fluorine-functionalized amorphous SiO2 at a coverage of 4.1 F/nm², reaction F* + MoOCl4 → Cl* + MoOFCl3, 1.45 nm² surface unit cell, gas-phase pressure of 10 Pa / transition-state theory on ωB97M-V//r2SCAN+rVV10 (remark: r2SCAN+rVV10 missed its lab check on sticking probabilities; a higher saddle may lie on the way; one patch of a glass that a learned potential made; the slab has a lower form) / log₁₀ of the net reaction rate per surface site (s⁻¹) at 150 °C, side reactions ignored -8.5 / log₁₀ of the net reaction rate per surface site (s⁻¹) at 250 °C, side reactions ignored -7.1 / log₁₀ of the net reaction rate per surface site (s⁻¹) at 350 °C, side reactions ignored -6.1 / log₁₀ of the net reaction rate per surface site (s⁻¹) at 450 °C, side reactions ignored -5.4
HfO2(-111) (monoclinic, hydroxylated, terminal OH 2.3/nm², bridging OH 2.3/nm²), reaction RuCp2 → Ru(C5H5)* + C5H5* (RuCp2 = bis(cyclopentadienyl)ruthenium), 1.31 nm² surface unit cell, gas-phase pressure of 10 Pa / transition-state theory on ωB97M-V//r2SCAN+rVV10 (remark: r2SCAN+rVV10 missed its lab check on sticking probabilities; the adsorbed and transition states count from slightly different forms of the surface; the product can fall back, so it assumes a further step that takes 1 s; with estimated vibrations) / log₁₀ of the net reaction rate per surface site (s⁻¹) at 150 °C, side reactions ignored -21.7 / log₁₀ of the net reaction rate per surface site (s⁻¹) at 250 °C, side reactions ignored -20.0 / log₁₀ of the net reaction rate per surface site (s⁻¹) at 350 °C, side reactions ignored -18.9 / log₁₀ of the net reaction rate per surface site (s⁻¹) at 450 °C, side reactions ignored -18.0
bare TiN(100) surface, reaction 2 SiC4H11O3* → SiC4H12O3* + C4H9 + SiHO3* at a full inhibitor layer of butyltrihydroxysilane (bound by Si(nBu)(OH)3 → SiC4H11O3* + ½ H2; 5.6 per nm²), cell footprint 1.78 nm² / transition-state theory on optB88-vdW//r2SCAN+rVV10 (remark: r2SCAN+rVV10 missed its lab check on layers' densities and losses; other bonds change too; with estimated vibrations) / Arrhenius E_a,fwd at 250 °C 3.19 eV / log10 of the forward reaction rate constant in s⁻¹, T = 250 °C -17.1 / lg(r_f / s⁻¹) per site, reverse reaction excluded, T = 250 °C -17.1
bare W(110), reaction Hf(NMe2)4 → C8H23HfN4* + H* (by C-H scission; Hf(NMe2)4 = tetrakis(dimethylamido)hafnium) at a full inhibitor layer of tris(dimethylamino)(methyl)silane (bound by SiMe(NMe2)3 → SiC5H15N2* + C2H6N*; 1.3 per nm²), less one molecule per cell,, 1.48 nm² cell, gas at 10 Pa / transition-state theory on optB88-vdW//r2SCAN+rVV10 (remark: not checked against measurements; with estimated vibrations) / E_a(from adsorbed state, 250 °C) in the Arrhenius rate law 0.39 eV / decadic logarithm of the rate coefficient in s⁻¹ for reaction out of the adsorbed state at 250 °C 9.3 / log10(k_−1/s⁻¹) for the reverse step at 250 °C 4.0 / log10 of the reactive uptake coefficient at 250 °C 0.0
bare (0001) face of ruthenium, (cyclopentadienyl)tris(dimethylamido)hafnium adsorbed on a full inhibitor layer of 1-octanethiol (bound by OctSH → C8H17S* + ½ H2; 5.7 per nm²), less one molecule per cell,, cell footprint 1.57 nm² / r2SCAN+rVV10 (remark: not checked against measurements; the reference layer relaxed to a lower form) / ΔE_ads for the molecularly adsorbed state (negative = stable) -0.60 eV
bare (111) face of copper, reaction AlMe2(OiPr) → C5H12AlO* + H* (by C-H scission; AlMe2(OiPr) = isopropoxodimethylaluminium) at a full inhibitor layer of acetylacetone (enol) (bound by Hacac → C5H7O2* + ½ H2; 2.7 per nm²), 1.48 nm² surface unit cell, gas-phase pressure of 10 Pa / transition-state theory on r2SCAN+rVV10 (remark: not checked against measurements; the inhibitors move aside, over an unknown barrier; with estimated vibrations) / log₁₀ of the net reaction rate per surface site (s⁻¹) at 150 °C, side reactions ignored -10.3